Calculated properties

Compound & Symmetry & Method & Remark & Energy of mixing ΔE$_{mix}$ (reference states: Lu$_{2}$Ti$_{2}$O$_{7}$ and Lu$_{2}$Zr$_{2}$O$_{7}$, both in space group Fd-3m) [meV atom⁻¹] \\
\hline
Lu4Zr3TiO14 & R-3m & optB88-vdW & doubtful: it includes the strain energy of another functional's geometry & 2.617 \\